Crystal  Space group  Method  Result
V6AuSn  Pm-3, No. 200  r²SCAN  absolute value of the spin moment μS at the V site (SOC included) 1.33 μB
NiPaIrO6  P42nm, No. 102  r2SCAN+U  absolute value of the spin moment μS at the Ni site (SOC included) 1.67 μB; absolute value of the spin moment μS at the Ir site (SOC included) 0.71 μB